compound	space group	system	theory	remark	result	expt.
L21 MnPd2In	-	-	DFT-LDA	-	theoretical band gap 0.00 eV	-
TiTaIrNi5	Pmm2, No. 25	-	GGA-PBEsol	-	formation enthalpy -0.48 eV per atom	-
Lu2Br5	P21/m, No. 11	-1.5% [010] uniaxial strain	HSE06+D3(BJ)	-	energy relative to the unstrained structure 1.223 meV/atom; tension-positive uniaxial stress -1.008 GPa	-
Ca2OsBiO6	R-3, No. 148	-	MACE-MPA-0 (machine-learned potential)	-	formation enthalpy -2.00 eV per atom	-
ZnAs2	Pa-3, No. 205	-	SCAN+rVV10	doubtful	energy difference ΔE with respect to the P-3m1 phase 10.48 meV/atom	-
Co6Li2CdSi3	Cmmm, No. 65	at the lattice parameters of Co6Zn2CdSi3	GGA-PBEsol	-	average nearest-neighbor distance 2.383 Å; average of the 12 shortest interatomic distances from the Li site 2.645 Å	-
Cd2HfZrN4	P2/m	-	GGA-PBEsol	-	volume 12.5 Å³ per atom	-
ZrTiPt2Pd4	P4/mmm	-	rev-vdW-DF2	-	volume 15.5 Å³ per atom	-
TaNbCo5Ni	P4/mmm, No. 123	-	PET-OMat-S (machine-learned potential)	-	volume 12.1 Å³ per atom	-
CoPt7	Fm-3m, No. 225	non-spin-polarized	GGA-PBEsol	-	electronic DOS in a window of about ±0.4 eV centered on the Fermi energy 1.747 states/eV per atom	-
YAu2Cu3O6	C2/m	-	GGA-PBEsol	-	volume 14.7 Å³ per atom	-
Cs2KYBr6	P4/mmm, No. 123	P4/mmm chemical order, 33% hetero-pairs	GGA-PBEsol	-	volume 39.8 Å³ per atom	-
InAl3P3Sb	Pmm2, No. 25	+1% [001] uniaxial strain	GW (G0W0@PBE)	-	theoretical Eg (direct) 1.554 eV	-
Ag2Zn5Al	Pbam, No. 55	+3% biaxial (010) strain at constant perpendicular cell length	r²SCAN	doubtful	energy relative to the unstrained structure 14.65 meV/atom	-
Fe5CoRh2	P42/mmc, No. 131	-	r²SCAN	doubtful: it includes the strain energy of another functional's geometry	formation enthalpy -0.19 eV per atom	-
In2AlPAs2	P3m1, No. 156	external pressure of 6 GPa	HSE	-	unit-cell edge length a 4.056 Å; cell parameter along the c axis 19.97 Å; density ρ 5.107 g/cc; average nearest-neighbor distance 2.454 Å; minimum first-shell distance around Al 2.389 Å; first-shell Al bond distance (max.) 2.447 Å	-
Zn2CrS4	Fmm2, No. 42	-	r2SCAN+rVV10	-	theoretical band gap 1.00 eV	-
hexagonal WSi2	P6222	+2% uniaxial strain along [0001]	vdW-DF3-opt1	doubtful: the gap is so narrow that the bands may be crossed or inverted	theoretical band gap 0.10 eV	WSi2 (hexagonal, P6222): band gap = 0.4 eV (film, thermal gap from intrinsic region above 800 K, metastable phase, sheet resistivity vs temperature)
Li2HfF6	P-31m, No. 162	external pressure of 9 GPa	QSGW	-	theoretical band gap 14.03 eV	-
In2NP	P3m1, No. 156	P3m1 chemical order, 12% hetero-pairs	r²SCAN	-	ΔE relative to the P3m1 ordered structure (25% unlike pairs) -10.96 meV/atom	-
IrCo7	Fm-3m	-	MS-B86bl	-	net magnetic moment μ 1.69 μ_B/atom	-
La5Y3Sb8	R-3m, No. 166	-	r²SCAN	-	formation enthalpy -1.48 eV per atom	-
BaNiPb2	Cmcm, No. 63	-	HSE	-	electronic DOS in a window of about ±0.2 eV centered on the Fermi energy 0.505 states/eV per atom; isotropic shear modulus μ (Hill approximation) 23.86 GPa; VRH Young's modulus 61.59 GPa; polycrystalline Poisson's ratio ν (Hill average) 0.290; aggregate compressional wave velocity VP 2.995 km/s; shear sound speed (polycrystalline) 1.628 km/s	-
Cu2C3S3	P-1, No. 2	-	GGA-PBEsol	-	volume 14.4 Å³ per atom	-